Computed values

Calculations on the transition state in the aqueous cleavage of the Ge-H bond of GeH(GeH3)2-H (a cluster model of germanium) by HCl (3 further explicit waters, etchant at 1 mol/L, its parts already together, direct path with no adduct; at this point: Ge-Cl forms, Ge-H breaks and 2 H transfers) with ωB97M-V/SMD//B3LYP-D4 yield a bond order (Wiberg) of the Ge–H linkage to the departing fragment of 0.41, a charge of the central Ge in Knizia's intrinsic atomic orbital scheme of 0.27 e, a partial charge on the leaving hydrogen from intrinsic atomic orbital analysis of -0.16 e and a Wiberg bond index (WBI) for the incipient Ge–Cl bond of 0.29.
With ωB97M-V/SMD//B3LYP-D4, we obtain for aqueous GeH2(GeH3)-H (before any attack on the bond shown by the dash) a bond order (Wiberg) of the Ge–H linkage to the departing fragment of 0.97, a charge of the central Ge in Knizia's intrinsic atomic orbital scheme of 0.27 e, a partial charge on the leaving hydrogen from intrinsic atomic orbital analysis of -0.09 e, a HOMO eigenvalue of -9.832 eV and a LUMO energy (may be a diffuse state) of 1.434 eV.
Calculations on the transition state in the aqueous cleavage of the Ge-H bond of GeH(GeH3)2-H (a cluster model of germanium) by F⁻ (6 further explicit waters, etchant at 1 mol/L, direct path with no adduct; at this point: Ge-F forms, Ge-H breaks and H transfer) with ωB97M-V/SMD//B3LYP-D4 yield a bond order (Wiberg) of the Ge–H linkage to the departing fragment of 0.20, a charge of the central Ge in Knizia's intrinsic atomic orbital scheme of 0.51 e, a partial charge on the leaving hydrogen from intrinsic atomic orbital analysis of -0.23 e and a Wiberg bond index (WBI) for the incipient Ge–F bond of 0.43.
Calculations on the second intermediate in the aqueous oxidation of the Ge-H bond of GeF3-H by HO2⁻ (3 further explicit waters, etchant at 1 mol/L, multistep oxidation; at this point: adduct) with ωB97M-V/SMD//B3LYP-D4 yield a bond order (Wiberg) of the Ge–H linkage to the departing fragment of 0.87, a charge of the central Ge in Knizia's intrinsic atomic orbital scheme of 1.57 e, a partial charge on the leaving hydrogen from intrinsic atomic orbital analysis of -0.12 e and a Ge-O Wiberg bond order (new bond) of 0.69.
With ωB97M-V/SMD//B3LYP-D4, we obtain for the transition state in the aqueous oxidation of the Ge-H bond of Ge(GeH3)2(SiH3)-H (a cluster model of SiGe) by HO2⁻ (3 further explicit waters, etchant at 1 mol/L, one-step oxidation; at this point: Ge-O forms, H-O forms, Ge-H breaks and O-O breaks) (remark: probably too high, as this functional overestimates saddles with a long O-O bond) a bond order (Wiberg) of the Ge–H linkage to the departing fragment of 0.62, a charge of the central Ge in Knizia's intrinsic atomic orbital scheme of -0.01 e, a partial charge on the leaving hydrogen from intrinsic atomic orbital analysis of 0.09 e and a Wiberg bond index (WBI) for the incipient Ge–O bond of 0.16.
With ωB97M-V/SMD//B3LYP-D4, we obtain for the first intermediate in the aqueous cleavage of the Ge-H bond of GeH(GeH3)F-H (a cluster model of germanium) by OH⁻ (3 further explicit waters, etchant at 1 mol/L, associative path; at this point: adduct) a bond order (Wiberg) of the Ge–H linkage to the departing fragment of 0.93, a charge of the central Ge in Knizia's intrinsic atomic orbital scheme of 0.71 e, a partial charge on the leaving hydrogen from intrinsic atomic orbital analysis of -0.11 e and a Ge-O Wiberg bond order (new bond) of 0.52.